Formula; Symmetry; System; Functional; Result
cubic Al; Fm-3m, cubic; Rh randomly substituted for Al, 2.9 defects per 100 lattice sites; PBEsol; "typical Rh–Rh nearest-neighbor distance 4.36 angstrom; typical interatomic distance from rhodium to the closest aluminum atom 2.70 angstrom; typical Al–Al nearest-neighbor distance 2.80 angstrom"
cubic Al3Sc; Pm-3m, cubic; Rh randomly substituted for Al, 4% of Al sites, equivalent to 2.9 per 100 total lattice sites; PBEsol; "typical Rh–Rh nearest-neighbor distance 5.18 angstrom; typical interatomic distance from rhodium to the closest scandium atom 2.90 angstrom; typical interatomic distance from rhodium to the closest aluminum atom 2.73 angstrom; typical Sc–Sc nearest-neighbor distance 4.03 angstrom; typical interatomic distance from scandium to the closest aluminum atom 2.86 angstrom; typical Al–Al nearest-neighbor distance 2.86 angstrom"